First-principles data

C at the Σ19 (331) symmetric tilt grain boundary about [11̄0] in fcc Cu, 0.9 solute atoms per nm²; r²SCAN (remark: this method missed its lab check); energy change on moving the solute from its most stable bulk Cu site to the most stable segregation site (negative if bound) -0.95 eV